First-principles data

* Cl1 P1 Te1 (space group No. 156): DFT (LDA) bulk modulus 40 GPa
* Au3 Cu1 Sc4 (space group No. 123): DFT (r2SCAN) density of states within about 0.2 eV of the Fermi level 0.633 states/eV per atom